According to r²SCAN, indium replacing silicon in SiS₂ (space group P2₁/c) (doped with 6.25% indium) has a net spin moment of the cell of 0.999 μB and a largest spin moment on one atom of 0.167 μB.

According to r²SCAN, antimony replacing germanium in KGeH₃ (space group P2₁/m) (substitution level 1/6) (remark: doubtful: two programs disagree under PBEsol) has a net spin moment of the cell of 1 μB.

At the r²SCAN level, a neutral lithium interstitial defect in Mg₂RuFeO₆ (space group R3) (supercell of 40 atoms) (remark: doubtful: the cells may be in different spin or electronic states, so their differences needn't come from the stated change) shows a net spin moment of the cell of 13 μB.

According to mTASK, a neutral As vacancy (site 3 of 3) in GaAl5PAs5 (space group R3) (24-atom cell) has a net spin moment of the cell of 1 μB and a largest spin moment on one atom of 0.275 μB.

At the AM05 level, antimony replacing sulfur (site 3 of 3) in CsAgTeS₃ (space group P2₁/c) (substitution level 1/12) (remark: doubtful) shows a net spin moment of the cell of 0.314 μB and a largest spin moment on one atom of 0.074 μB.

According to OFR2, tungsten replacing silicon in Bi₂Si₃O₉ (space group P6₃/m) (substitution level 1/6) has a net spin moment of the cell of 1.999 μB and a largest spin moment on one atom of 1.441 μB.

According to AK13, a neutral sodium vacancy defect in KNaPdS₂ (space group Cmc2₁) (supercell of 50 atoms) (remark: doubtful) has a net spin moment of the cell of 0.399 μB and a largest spin moment on one atom of 0.076 μB.

At the GGA-PBEsol level, a neutral oxygen interstitial defect in YPd₃Se₄ (space group Pm-3n) (supercell of 32 atoms) (remark: doubtful) shows a net spin moment of the cell of 0.367 μB and a largest spin moment on one atom of 0.246 μB.

According to r²SCAN, antimony replacing sulfur (site 2 of 2) in orthorhombic AgGaS₂ (substitution level 1/16) has a net spin moment of the cell of 1 μB and a largest spin moment on one atom of 0.258 μB.

At the r²SCAN+rVV10 level, nickel replacing silver in RbAgZnSe₂ (space group C2/m) (substitution level 1/6) shows a net spin moment of the cell of 1 μB and a largest spin moment on one atom of 0.893 μB.

At the GGA-PBEsol level, aluminum replacing germanium in Ag₂FeGeSe₄ (space group Pm) (substitution level 1/4) (remark: doubtful: it relaxed to a cell whose proportions differ from the given one's by over 8%) shows a net spin moment of the cell of 0.052 μB and a largest spin moment on one atom of 3.136 μB.

At the PBEsol+SOC level, a neutral gallium vacancy defect (site 2 of 2) in In₂Ga₂Al₃P₇ (space group R3m) (supercell of 42 atoms) (remark: doubtful: the moment doesn't fit the electron count, so bands are partly filled on this k-mesh) shows a net spin moment of the cell of 2.023 μB, a largest spin moment on one atom of 0.229 μB and a largest orbital moment on one atom, in size of 0.001 μB.

At the r²SCAN level, tantalum replacing yttrium in 2H-YCuO₂ (space group P6₃/mmc) (doped with 12.5% tantalum) (remark: doubtful) shows a net spin moment of the cell of 0.188 μB and a largest spin moment on one atom of 0.376 μB.

At the DFT-LDA level, sulfur replacing bromine in Rb₂SeBr₄ (space group I4/mmm) (substitution level 1/16) shows a net spin moment of the cell of 1 μB and a largest spin moment on one atom of 0.468 μB.

According to PBEsol+D3(BJ)+U, arsenic replacing selenium in Zn₃S₂Se (space group P3m1) (substitution level 1/4) (remark: doubtful: the moment doesn't fit the electron count, so bands are partly filled on this k-mesh) has a net spin moment of the cell of 0.554 μB and a largest spin moment on one atom of 0.143 μB.

At the rVV10 level, a neutral oxygen vacancy defect in ReOCl₄ (space group I4) (supercell of 30 atoms) (remark: doubtful: the moment doesn't fit the electron count, so bands are partly filled on this k-mesh) shows a net spin moment of the cell of 2.778 μB and a largest spin moment on one atom of 0.437 μB.

At the GGA-PBEsol level, Pt substituting for Ca in rock-salt CaO (space group Fm-3m) (1 in 16) shows a net spin moment of the cell of 2 μB and a largest spin moment on one atom of 1.203 μB.

According to GGA-PBEsol, sodium replacing aluminum in inverse Heusler Mn₂CoAl (substitution level 1/8) (remark: doubtful: the moment doesn't fit the electron count, so bands are partly filled on this k-mesh) has a net spin moment of the cell of 14.22 μB and a largest spin moment on one atom of 2.584 μB.

At the optB88-vdW level, rhenium replacing strontium in tetragonal SrTiO₃ (substitution level 1/8) (remark: doubtful: the moment doesn't fit the electron count, so bands are partly filled on this k-mesh) shows a net spin moment of the cell of 2.547 μB and a largest spin moment on one atom of 1.893 μB.

At the r²SCAN+D4 level, a neutral hydrogen interstitial defect in RbTlC₂O₆ (space group R-3) (supercell of 30 atoms) shows a net spin moment of the cell of 1 μB and a largest spin moment on one atom of 0.242 μB.

According to SOGGA, a neutral In vacancy (site 2 of 7) in In7GaAs6Sb2 (space group Pm) (32-atom cell) (remark: doubtful) has a net spin moment of the cell of 0.488 μB and a largest spin moment on one atom of 0.034 μB.

According to PBEsol+SOC, Cr substituting for Al (6-fold site) in sillimanite (Al2SiO5) (space group Pnma) (1 in 8) has a net spin moment of the cell of 2.998 μB, a largest spin moment on one atom of 2.781 μB and a largest orbital moment on one atom, in size of 0.036 μB.

According to PBEsol+U, a neutral oxygen self-interstitial in La₂ScFeO₆ (space group P-1) (supercell of 30 atoms) (remark: not the ground state) has a net spin moment of the cell of 15 μB and a largest spin moment on one atom of 4.113 μB.

At the GGA-PBEsol level, chlorine replacing selenium (next to 1 Cr, 3 Na and 2 Sc) in Na₂ScCrSe₄ (space group P2/m) (substitution level 1/16) shows a net spin moment of the cell of 13 μB and a largest spin moment on one atom of 3.352 μB.

According to r²SCAN, a neutral Fe vacancy in alpha-FeSO4 (space group Cmcm) (36-atom cell) has a net spin moment of the cell of 22 μB and a largest spin moment on one atom of 3.864 μB.

At the PBEsol+SOC level, nitrogen replacing oxygen (site 2 of 3) in UCd₂O₅ (space group C2/c) (substitution level 1/20) shows a net spin moment of the cell of 0.990 μB, a largest spin moment on one atom of 0.444 μB and a largest orbital moment on one atom, in size of 0.109 μB.

According to DFT-LDA, As substituting for S (site 5 of 6) in Cd2Hg3ZnS6 (space group P3m1) (1 in 24) (remark: doubtful: the moment doesn't fit the electron count, so bands are partly filled on this k-mesh) has a net spin moment of the cell of 0.652 μB and a largest spin moment on one atom of 0.287 μB.

At the GGA-PBEsol level, Hg substituting for In in InTaO4 (space group Pnc2) (1 in 4) shows a net spin moment of the cell of 1 μB and a largest spin moment on one atom of 0.232 μB.

According to GGA-PBEsol, a neutral lithium vacancy defect (site 2 of 6) in Li₆CuB₄O₁₀ (space group P1) (supercell of 42 atoms) has a net spin moment of the cell of 1 μB and a largest spin moment on one atom of 0.461 μB.

At the r²SCAN+rVV10 level, chromium replacing tin in 2H-SnS₂ (substitution level 1/9) (remark: doubtful: the moment doesn't fit the electron count, so bands are partly filled on this k-mesh) shows a net spin moment of the cell of 2.13 μB and a largest spin moment on one atom of 2.816 μB.

According to SCAN, platinum replacing silver (10-fold site) in SrAgO₂ (space group C2/m) (substitution level 1/6) has a net spin moment of the cell of 1 μB and a largest spin moment on one atom of 0.543 μB.

At the AM05 level, a neutral thallium vacancy defect (4-fold site) in Tl₂CuAsO₄ (space group P2₁) (supercell of 32 atoms) (remark: doubtful) shows a net spin moment of the cell of 0.000 μB and a largest spin moment on one atom of 0.000 μB.